According to hybrid DFT (HSE06), Al incorporated on the Ti sublattice complexed with F incorporated on the O sublattice (AlTi–FO) in anatase (TiO2) (charge +1, spin 1/2, about C1 symmetry, nucleus: O with 1 Al at 1.84 Å and 2 Ti at 1.90 to 1.98 Å, 2.65 Å from the atom with the most spin) (remark: a lower, rearranged state exists) has an isotropic hyperfine parameter a for ¹⁷O of -9.08 MHz, a ¹⁷O dipolar hyperfine coupling T (A∥ = a_iso + 2T) of -6.56 MHz, a nuclear quadrupole coupling constant of ¹⁷O of -1.18 MHz, an EFG asymmetry (V_xx − V_yy)/V_zz of 0.41, a spin density integrated over the atom's Voronoi cell of 0.036 electrons and a s-projected spin magnetization within the atom's PAW sphere of 0.001 electrons.

At the rev-vdW-DF2 level, adsorbed Ir(CH2CHCH)(CO)3 on Ir(100) (remark: this method missed its lab check) shows an energy of formation from Ir(s), CH4(g), H2O(g) and H2(g) of 4.77 eV.